First-principles data

LiTlHgTe2 in No. 12, (110) slab, film thickness 8.6 Å by GGA-PBEsol → theoretical band gap 1.13 eV
Mg2Ir5GaB2 in No. 127, Au at the Ir position (AuIr) (4-fold site), 1 of 20 replaced by OFR2 (remark: doubtful: it includes the strain energy of another functional's geometry) → substitution energy 1.47 eV
CaPd4P2 in No. 136 by r²SCAN → lattice constant a 7.786 Å, lattice constant c 3.707 Å
In4FeRu3Ga4 in Imm2 by PBEsol+DMFT → largest lasting moment of a d shell in the paramagnet 1.106 μB, largest instantaneous moment of a d shell 1.972 μB, mass enhancement of the quasiparticles 1.970
TiSi2-type RuAl₂, Bi replacing Al, 1 in 16 by HSE (remark: doubtful: it includes the strain energy of another functional's geometry) → substitution energy 4.50 eV
Co3Pt4Ni2 in No. 12, (100) slab, film thickness 7.8 Å by HSE (remark: doubtful: it includes the strain energy of another functional's geometry) → surface energy 1.82 J/m²
MgFeIr2 in No. 225 by rVV10 → net magnetic moment 1.02 μB per atom
Li2AgAsSeS3 in No. 8 by GGA-PBEsol → formation energy -0.55 eV per atom
ordered GeS0.5Te0.5 in No. 160, (11-20) slab, film thickness 4.0 Å by revTPSS (remark: doubtful: it includes the strain energy of another functional's geometry) → surface energy 0.17 J/m²
Ba2CaNbO6 in No. 12, (010) slab, film thickness 11.9 Å by MACE-MPA-0 (machine-learned potential) → surface energy 0.82 J/m²
ordered Sc2S2.5Se0.5 in No. 12, Ca at the Sc position (CaSc) (next to 5 S and 1 Se), x_Ca = 12.5% by GGA-PBEsol → lattice constant a 16.82 Å, lattice constant b 3.776 Å, lattice constant c 7.164 Å, mean distance from the doped site to its 6 nearest neighbours 2.786 Å, change in volume per atom -3.818 %
YZrN2 in No. 123, (110) slab, film thickness 7.0 Å by HSE → density of states within about 0.2 eV of the Fermi level 0.150 states/eV per atom
TlSe-type In0.5Ga0.5Te by MACE-MPA-0 (machine-learned potential) → formation energy -0.33 eV per atom
Mg2Pd3Zn in No. 123, (101) slab, film thickness 11.4 Å by r²SCAN → surface energy 1.58 J/m²
ZnCd3Hg2S6 in No. 1 by r²SCAN → mean electron effective mass 0.12 electron masses
K2Cd2F2BrCl3 in No. 6 by PBEsol+D3 (remark: doubtful: it includes the strain energy of another functional's geometry) → energy of mixing from KCdFCl2 and KCdFBr2 in the P21/m structure 7.275 meV/atom